First-principles data

- fluorinated anatase TiO2(101), with 5.2 terminal F and 5.2 bridging F per nm², etch step *TiF2 + HF(g) → *TiF2-F + H (on 1 F) (HF splitting its H-F bond), cell area 1.16 nm²: rev-vdW-DF2//r2SCAN+rVV10 (remark: not checked against measurements) E(TS) − E(adsorbed reactants) 0.74 eV, relative TS energy (separated reactants = 0) 0.54 eV
- non-crystalline Ga-Zn oxide of metal composition Ga:Zn = 1:5, Zn atom (bonded to 4 O; 3.88 Å from the defect) (the lower in shift of 2 such) at an O vacancy holding one H (charge -1; as H on metal; the missing O was bonded to 4 Zn; nearest metals Zn at 1.8 Å, Zn at 1.8 Å, Zn at 2.2 Å, Zn at 2.7 Å and Zn at 3.3 Å): r²SCAN (remark: not checked against measurements; a learned potential made the glass; metals trap two of the electrons, and in HSE06 such forms are almost never as stable as charge +1; without the cell's charged background, about 0.2 eV higher per unit of positive charge; with the core hole its sign may differ) initial-state chemical shift of the Zn 1s binding energy from its mean in the defect-free film -0.14 eV, initial-state contribution to the Zn 1s binding energy shift, referenced to the same atom with no defect present -0.03 eV
- orthorhombic Rh₂Si (Pnma, #62), Cl in an interstitial position (Clᵢ): GGA-PBEsol (remark: not checked against measurements; a host atom left its site as it relaxed) ΔEf relative to the most stable Cl site (Rh-rich limit set by E_f = 0 for a native defect) 3.96 eV, ΔEf relative to the most stable Cl site (Si-rich limit set by E_f = 0 for a native defect) 3.15 eV, ΔEf relative to the most stable Cl site (midpoint chemical potentials) 2.58 eV
- (10-14)-oriented NiCl₂ surface, reaction Ni(Me2amd)* + Cl* → Ni vacancy + NiCl(Me2amd)(g) (Me2amd = N,N'-dimethylacetamidinate) at a top Ni atom (originally bonded to 5 Cl), 1.44 nm² supercell: RPBE//r2SCAN+rVV10 (remark: not checked against measurements) ΔE_des of the etch product 0.96 eV
- the gas-phase dissociation TiF3 → TiF2 + F: CCSD(T)//ωB97X-D3(BJ) (remark: not checked against measurements) bond dissociation energy D_0 6.47 eV
- C diffusion along the Σ5 (210)[001] symmetric tilt grain boundary in bcc Nb: RPBE (remark: the same calculation in r2SCAN missed its lab check) substitutional carbon energy relative to the most stable carbon state there 1.17 eV, relative energy of interstitial C, referenced to the most stable C state there 0.00 eV
- hexagonal TaSi₂ (P6₂22, #180), Ni-on-Si substitution (NiSi): RPBE on r2SCAN geometries (remark: not checked against measurements) Ni impurity formation energy, referenced to bulk Ni and bulk Si 0.31 eV
- gas-phase reaction GaH2(NEtMe) → GaH + HNEtMe: PBE0-D3(BJ) (remark: not checked against measurements) ΔH_rxn at 298 K 115.1 kJ/mol, reaction entropy at 298 K and 1 bar 144 J/(mol K)
- tetragonal MoSi₂ (I4/mmm, #139), Sn-on-Si substitution (SnSi), Δμi ≤ 0 and vacancy E_f ≥ 0 as the only bounds on the rich limits, no limits from other compounds: r²SCAN (remark: not checked against measurements; may not be converged with the cell's size) dissolution energy of Sn from bulk Sn (Mo-rich) 1.31 eV, dissolution energy of Sn from bulk Sn (Si-rich) 2.01 eV
- H-terminated Si(001)-(2×1) apart from the reaction site, with one subsurface As atom directly below the reaction site, reaction Ge2H6(g) → GeH3* + GeH3* (dissociative adsorption) at the two atoms of one dimer (bare Si and bare Si), 2.36 nm² supercell: HSE06-D3(BJ)//r2SCAN+rVV10 (remark: not checked against measurements; its electronic state is in doubt) reaction energy relative to the separated reactants -1.89 eV
- InGaZnO₄ quenched into the amorphous state at 3 K ps⁻¹, O atom (bonded to 2 In and 1 Ga; 3.22 Å from the defect) at an O vacancy (charge 0; the missing O was bonded to 2 In and 1 Zn; nearest metals Zn at 1.6 Å, In at 1.9 Å, In at 1.9 Å, Ga at 3.3 Å and Zn at 3.6 Å): LAK on r2SCAN geometries (remark: such values missed their lab check; a learned potential made the glass) ¹⁷O quadrupole coupling C_Q (eQV_zz/h) 5.30 MHz
- reaction Al(EtCp)I2* → Al(EtCp)I* + I* on Al/Ir-terminated IrAl(110): harmonic transition-state theory on RPBE//rev-vdW-DF2 (remark: the barrier may be too low, as DFT didn't follow the whole path; the barrier may be far too high, as the path may not begin at the reactant's lowest pose) 200 °C forward rate constant, log10(k/s⁻¹) 7.7, 300 °C forward rate constant, log10(k/s⁻¹) 8.7, 400 °C forward rate constant, log10(k/s⁻¹) 9.4, base-10 logarithm of the per-site reverse rate constant in s⁻¹ at 300 °C and unit coverages 5.8, log10 of the reactive sticking probability at 300 °C 0.0
- clean Ru(0001), band of the rock of CH3 bonded to N (the 2nd highest in wavenumber of 3 such; one mode per cell) at the reacting site before the step NMe2* + H* → HNMe2 (earlier: HNMe2 dissociates at a bond to H), 1.0 nm² surface cell: r2SCAN+rVV10 weight of the assigned motion in the band 75 %
- gas-phase oxidative-addition pathway from Ir(CH₂CHCH₂)(CO)₂ + HCl to IrH(CH₂CHCH₂)Cl(CO)₂: PBE0-D3(BJ)//ωB97X-D3(BJ) (remark: the same calculation in ωB97M-V missed its lab check on transition metals' reaction enthalpies; the path may end in a higher isomer of the product) ΔrH(298 K) -73.9 kJ/mol
- Ti-doped tetragonal ZrO₂ (P42/nmc) with 6.25% of the cation sites substituted, epitaxial constraint: polar phase (001), biaxial strain 0%, orientation of lowest energy for this phase, 1 SQS, Zr₃₀Ti₂O₆₄: r2SCAN+rVV10 volume per cation 33.65 Å3, average biaxial film stress σf (compressive negative) -0.1 GPa
- AlN, Y-on-Al substitution (YAl), charge 0, atom: Al with 4 N at 1.89 to 1.95 Å, 4.9 Å from the defect: PBEsol ΔSCF on r2SCAN geometries (remark: such values missed their lab check, which had only other elements) Al 2p XPS chemical shift relative to the defect-free host 0.23 eV
- the aqueous cleavage of the Al-O bond of AlF2(H2O)-OAl(OH)2(H2O) (a cluster model of Al2O3) by water, 3 further explicit waters, in pure water, hydrolysis: ωB97M-V/SMD//B3LYP-D4 (remark: this method missed its lab check; the metal has fewer neighbors than in many solids, so may react far more easily than its film; the metal may hold too few waters; ωB97M-V's barriers on metals are below measured ones; forms with a further bridge, which can be much lower, were left out) contribution of the gas-phase electronic energy to Δ‡G at T = 25 °C 48.3 kJ/mol, contribution of implicit solvation to the free energy of activation at 25 °C -1.8 kJ/mol, contribution of the zero-point energy change to the free energy of activation at 25 °C 0.0 kJ/mol, thermal enthalpy correction to ΔG‡ (excluding ZPE) at 25 °C -3.2 kJ/mol, ΔG‡ − ΔH‡ at 25 °C (entropic term, −TΔS‡) 6.6 kJ/mol
- solution-phase binding step F⁻ + [InF₄(H₂O)₂]⁻ ⇄ [InF₅(H₂O)]²⁻ + H₂O (solvent: water): r2SCAN-D4/SMD//B3LYP-D4 with 12 explicit outer waters (remark: the same calculation in ωB97M-V/SMD missed its lab check; the method's mean absolute error on like measurements is 1.9 log units) log10 of the stability constant at 25 °C -1.4
- P21/c monoclinic phase of ZrO₂ with Sc dopants on 3.12% of cation sites and Ta co-dopants on 3.12%, no applied stress, one SQS realization with cell contents Zr₃₀ScTaO₆₄: GGA-PBEsol (remark: not checked against measurements) pseudocubic lattice parameter, shortest axis 5.121 Å, median of the three pseudocubic lattice parameters 5.203 Å, length of the longest pseudocubic cell edge 5.289 Å
- N on O's site in amorphous In-Ga oxide (In:Ga = 2:1), at an O site originally bonded to Ga at 1.90 Å, In at 2.03 Å, In at 2.18 Å, Fermi level at the conduction band minimum, against ½N2 and ½O2: HSE06 (relaxed in HSE06) (remark: a learned potential made the glass; not checked against measurements, and a related check on crystals missed; one site in one model) E^f (q = +1) 4.89 eV, E^f (q = 0) 4.73 eV, E^f (q = -1) 4.65 eV
- wurtzite-type Al₀.₇₅Sc₀.₂₅N with calcium substituted on 4.17% and silicon on 4.17% of the cation sites, no applied stress, one SQS realization with cell contents Al₃₂Sc₁₂Si₂Ca₂N₄₈: r2SCAN+rVV10 mean Born effective charge of Al, ⊥ c 2.62 e, mean c-axis Born effective charge of Al 2.74 e, mean Born effective charge of Si, ⊥ c 3.23 e, mean c-axis Born effective charge of Si 3.28 e, mean Born effective charge of Sc, ⊥ c 2.99 e, mean c-axis Born effective charge of Sc 3.26 e
- vanadium-on-hafnium defect in a suspended monolayer of 1T-HfS₂: rev-vdW-DF2 (remark: one charge is never the lowest in HSE06 (negative U); such values missed their lab check) E(2+/+) - E_VBM -1.19 eV, E_CBM - E(2+/+) 2.41 eV, defect level ε(+2/+1) with respect to the vacuum level -7.71 eV, E(+/0) - E_VBM 0.15 eV, E_CBM - E(+/0) 1.07 eV, defect level ε(+1/0) with respect to the vacuum level -6.37 eV
- orthorhombic V₃B₄ (Immm, #71): r2SCAN + Boltzmann transport (remark: this method missed its lab check) λa at 295 K, electron mean free path from (ρλ)_a/ρph,a 9.38 nm, electron mean free path λ along b at 295 K, from the ρλ product and the phonon-limited resistivity 8.95 nm, c-axis electron mean free path at 295 K, ρλ/ρph 9.86 nm, a-axis electron mean free path at 295 K (current-weighted average) 10.0 nm, b-axis electron mean free path at 295 K (current-weighted average) 9.72 nm, current-weighted average electronic mean free path in the c direction at 295 K 10.6 nm
- hydrogenated amorphous silicon carbide (SiC:H) with 42% H (modelled as Si40C44H60), reaction Si-C + H2O → Si-OH + H-C of one molecule with one Si-C bond, at one 1.9 Å bond picked for a low transition state, with the attacked Si bonded to 4 C, and the leaving C to 4 Si at angles of 86°, 121° and 122° to the bond: rev-vdW-DF2 on r2SCAN+rVV10 geometries (remark: not checked against measurements; the glass is a bond-switching model) encounter complex energy relative to the infinitely separated molecule and glass -0.20 eV
- dissociative ionization of gaseous SbH₂(SiH₃) to SbH₂⁺ + SiH₃ + 2e⁻ by electron impact: r2SCAN-D4//ωB97X-D3(BJ) (remark: not checked against measurements) minimum energy thermochemically required for the reaction at 0 K 11.18 eV
- cubic GaAs (F-43m, #216), biaxial tension, εxx = εyy, σzz = 0, z ⊥ (111): GGA-PBEsol in-plane Cauchy stress (σ1 + σ2)/2 under 24% biaxial strain 12.1 GPa, in-plane Cauchy stress (σ1 + σ2)/2 under 26% biaxial strain 11.9 GPa
- gas-phase ion-pair formation e⁻ + SnCl2(OtBu) → SnCl2⁻ + OtBu⁺ (rearranged) + e⁻: ωB97M-V//ωB97X-D3(BJ) (remark: not checked against measurements) minimum energy thermochemically required for the reaction at 0 K 5.64 eV
- unpassivated CoO(100) surface, reaction Co* + Hhfac(g) → Co(hfac)* + H* (on O) at a top Co atom (originally bonded to 5 O), 1.42 nm² supercell: r2SCAN+rVV10 (remark: not checked against measurements) energy change on ligand uptake -2.03 eV
- hexagonal HfB₂ (P6/mmm, #191), interstitial Cu (Cuᵢ) diffusion: PBEsol on r2SCAN geometries (remark: not checked against measurements; may not be converged with the cell's size) highest saddle-point energy along the Cu diffusion path relative to bulk Cu 9.85 eV
- amorphous Ta₂O₅ surface bearing 4.7 OH groups per nm², reaction O-[C4H12NSi]* + MoCl5 → O-MoCl4* + [C4H12NSi]Cl at a full inhibitor layer of bis(dimethylamino)dimethylsilane (bound by SiMe2(NMe2)2 + H* → SiC4H12N* + C2H7N; 3.1 per nm²), less one molecule per cell,, surface cell area 1.27 nm²: HSE06-D3(BJ)//r2SCAN+rVV10 (remark: not checked against measurements; an unconfirmed saddle; one patch of a glass that a learned potential made; other bonds change too; the adsorbed precursor is ionized, so this holds only at about one per cell; the slab has a lower form) ETS − EIS, with the adsorbed state as initial state (IS) 1.45 eV
- decomposition of adsorbed CH₃NH to adsorbed CH₃ and adsorbed NH on the Ni(111) surface: r2SCAN+rVV10//rev-vdW-DF2 (remark: not checked against measurements) ΔE_rxn (species adsorbed separately) -0.51 eV
- bare TiSi₂(001) (C54 phase) vs OH-terminated amorphous SiO₂ (4.1 groups/nm²), initial uptake of bis(acetylacetonato)dicarbonylruthenium with no inhibitor, P_prec = 10 Pa: transition-state theory on optB88-vdW//r2SCAN+rVV10 (no better than guessing on published processes) (remark: r2SCAN+rVV10 missed its lab check on sticking probabilities; first steps on ideal surfaces, not a film's selectivity; one patch of a glass that a learned potential made; the slab has a lower form; this approach missed its lab check on selectivity; uptake on SiO2 is rough; uptake on TiSi2(001) may be too high) log₁₀ of the uptake-rate ratio of TiSi₂(001) to SiO₂ at 250 °C 9.8, log₁₀ of the uptake-rate ratio of TiSi₂(001) to SiO₂ at 350 °C 8.8